Within r²SCAN+rVV10, a regular Si-O bond near the interface of HfO2/SiO2 on a Si0.75Ge0.25(001) layer strained to Si (1.7 Å into the amorphous SiO2 from interface 1, the upper (001) face of Si0.75Ge0.25 against SiO2, total charge 0, reaction: among the atoms of Si-O + H2, a step that breaks Hf-H and H-H and forms O-H and Si-H) (remark: one path at one site in one model; a more direct path may be much lower; not checked against measurements) is found to have an apparent activation energy relative to the separated neutral site and gas-phase H2 of 2.62 eV.
Within HSE06, a Se_P center in 3C-gallium(III) phosphide (remark: this method missed its lab check) is found to have a highest thermodynamically stable charge state of 1 e and a lower limit of the stable charge states of 0.00 e.
Within RPBE//rev-vdW-DF2, the loss of one H atom from adsorbed CH3OH to the Mo(321) surface, leaving CH3O* and H*, at a CH2CHCH2 precoverage of 2.7 per nm² (slab area 1.11 × 10⁻¹⁴ cm² per cell) (remark: the reactant is unbound in this method, so this means little) is found to have an activation barrier relative to the adsorbed reactant of 0.13 eV.
Within HSE06 ΔSCF on r²SCAN+rVV10 geometries, a C atom (in C4H10AlO; bonded to H, O and 2 C) of reacted AlMe2(OiPr) (split into C4H10AlClO (with Cl from the slab, with no bond to the surface) and CH3 (on Si)) on Si(111) surface with each outermost Si atom capped by one Cl atom (coverage = 0.87/nm2) (remark: not checked against measurements; other products may be lower) is found to have a C 1s CLS (zero at C attached to H, O and 2 C in gas-phase Me2AlOiPr) of -0.70 eV.
Within r2SCAN, a K_In center in cubic ordered In0.25Al0.75As [P-43m] (alloy with an ordered atomic arrangement) (remark: the spin is unsure) is found to have a number of unpaired spins in charge state 0 of 2, a number of unpaired spins in charge state -1 of 1, a number of unpaired spins in charge state -2 of 0.0 and a local magnetic moment on the K atom in charge state 0, within its PAW sphere of 0.08 Bohr magnetons.
Within PBEsol on HSE06 geometries, the V_Mg-Na_Mg complex in rocksalt magnesia (charge -1, spin 1, about C2v symmetry, nucleus: Mg with 6 O at 2.02 to 2.16 Å, 2.02 Å from the atom with the most spin, mean of 2 alike) (remark: the isotropic part lacks core polarization) is found to have an isotropic hyperfine constant a(²⁵Mg) of 1.27 MHz and a b(²⁵Mg) = (A∥ − a)/2 of -0.10 MHz.
the reaction IrF* → Ir* + F* on Al/Ir-terminated IrAl(110) precovered with 15.6 Al per nm² (slab area 1.02 × 10⁻¹⁴ cm² per cell) was studied in rev-vdW-DF2 (remark: this method missed its lab check on clean surfaces' barriers; no saddle, as the path falls straight to the products), where its barrier along the proposed path, relative to the adsorbed reactant equals 0.22 eV.
One impact of a neutral 50 eV Ar atom on chlorinated monoclinic HfO2(-111), with 2.3 terminal Cl and 6.9 bridging Cl per nm² (incident along the normal, aimed at a point 0.1 Å from the middle of the widest gap between the top atoms, on a line that passes 0.14 Å from O 0.6 Å below the top and 1.89 Å from Hf 0.1 Å below the top, slab at 0 K, at the moment of the greatest force on the projectile) was studied in r²SCAN molecular dynamics (remark: one trajectory, not a mean), where its force acting on the projectile equals 31.2 eV/Å, its projectile–nearest O distance equals 1.44 Å and its projectile kinetic energy equals 23.16 eV.
A Zn atom (bonded to 4 O; 3.44 Å from the defect) at interstitial H (charge -1; as H on metal; nearest metals Zn at 1.7 Å, Zn at 1.8 Å, Zn at 2.8 Å, Zn at 3.3 Å and Zn at 3.4 Å) in amorphous Ga-Zn oxide (Ga:Zn = 1:5) was studied in r2SCAN (remark: such values missed their lab check; a learned potential made the glass; usually not the lowest form at this charge), where its C_Q(⁶⁷Zn) equals 29.3 MHz and its asymmetry parameter of the nuclear quadrupole interaction equals 0.29.
A Si dangling bond (backed by three Si, a centre of the Pb family) near the interface of SiO2 layer on Si0.75Ge0.25(110) strained to match silicon in-plane (0.7 Å into the Si0.75Ge0.25 from interface 2, total charge -1, reaction: Si-H + H in a bond of the channel → bare Si + H2) was studied in r2SCAN (remark: one path at one site in one model; the bonds that change differ from those named; a lower spin state wasn't relaxed; the same calculation in HSE06 missed its lab check), where its energy of the transition state relative to the neutral dangling bond alone, H2 in the gas and an electron at the conduction edge of Si0.75Ge0.25 equals 1.70 eV.
the post-reaction complex for the gas-phase silyl transfer Co(CH2CHCH2)(CO)3 + SiHCl3 → Co(SiCl3)(CO)3 + CH3CHCH2 (multiplicity = 1) was studied in ωB97X-D3(BJ), where its entropy with respect to the infinitely separated reactants (298 K, 1 bar) equals -173.0 J/(mol K) and its q_Hirshfeld (first reactant fragment) equals 0.08 e.
Within r2SCAN, a Zn atom (bonded to 4 O; 3.68 Å from the defect) at an O vacancy holding two H (charge 0; as two H on metals; the missing O was bonded to 1 In and 3 Zn; nearest metals Zn at 1.8 Å, In at 1.8 Å, Zn at 2.2 Å, Zn at 2.7 Å and In at 3.2 Å) in amorphous In-Zn-O with In:Zn = 1:2 (remark: such values missed their lab check; a learned potential made the glass) is found to have a C_Q(⁶⁷Zn) of -19.3 MHz and an asymmetry parameter of the nuclear quadrupole interaction of 0.23.